the third transition state in the aqueous oxidation of the Ge-Si bond of Ge(GeH3)(SiH3)(OH)-SiH3 (a cluster model of SiGe) by peracetic acid (3 further explicit waters, etchant at 1 mol/L, multistep oxidation; at this point: Ge-O forms, Ge-Si breaks and O-O breaks) was studied in ωB97M-V/SMD//B3LYP-D4, where its Ge-Si Wiberg bond order (bond to the leaving group) equals 0.72, its intrinsic atomic orbital charge on the central Ge equals 0.23 e, its intrinsic atomic orbital charge on the leaving Si equals 0.71 e and its Ge-O Wiberg bond order (forming bond) equals 0.14.

Within r2SCAN with HSE06 band edges, the Pt interstitial in rhombohedral indium gallium zinc oxide (ZnInGaO4) (R3m, no. 160) (remark: a lower state may be missing; spin-orbit coupling matters here, and is left out; less sure for a partly filled d or f shell; an unsure finite-size correction; the host's gap may be too narrow) is found to have a transition level above valence band (+4/+2) of 1.04 eV and a transition level below conduction band (+4/+2) of 1.98 eV.